Computed values

Compound  Symmetry  Case  Functional  Calculated direct band gap [eV]
O6Pb2SSe  No. 6  -2% equibiaxial strain in (010)  DFT-PBEsol  2.927
Mg2N4SiSn  No. 5  -  GLLB-SC  4.141